First-principles data

* BaCa2MgSi2O8 (space group P-3), F on O's site, site 2d at 1/3 2/3 0.01: r²SCAN with HSE06 band edges transition level above valence band (+1/-1) 5.42 eV, transition level below conduction band (+1/-1) 1.51 eV
* Hg2CdS3 (space group Cc), (13-3) surface, ending in Hg2CdS3 over Hg2CdS3, from the bulk band edges: HSE06 ionization energy 6.31 eV